First-principles data

[PET-OMAD-S (machine-learned potential)] tetragonal AgSrSi (I-4m2), silver-site gold, 1 out of 10: ΔE_sub = -0.9 eV
[r2SCAN+rVV10] monoclinic CoBaTe₂O₈ (C2/m), (100) face, 8.4 Å thin film: ionization potential = 6.1 eV
[HSE06] orthorhombic CuPtLa₂Ge₄ (Amm2), (010) face, 10.9 Å thin film: WF = 3.8 eV
[PBEsol] AgIn4 (I4/mmm), (110) surface, 4.6 Å film: WF = 4.1 eV
[rev-vdW-DF2] orthorhombic LuB₂C (Pbam): density of electronic states g(E) within roughly 0.4 eV on either side of the Fermi level = 0.187 states/eV per atom
[PBEsol] cubic CuRhYLa (F-43m), (110) face, 12.3 Å thin film: density of electronic states g(E) within roughly 0.2 eV on either side of the Fermi level = 0.793 states/eV per atom
[HSE06+D3(BJ)] trigonal SnLa₂I₂ (P-3m1), neutral missing tin atom, 35-atom supercell, referenced to the pure elements (remark: doubtful: it includes the strain energy of another functional's geometry): defect formation enthalpy ΔHf = 3.2 eV
[HSE12s] La3Pt2AuIn3 (P-62m): density of electronic states g(E) within roughly 0.4 eV on either side of the Fermi level = 0.526 states/eV per atom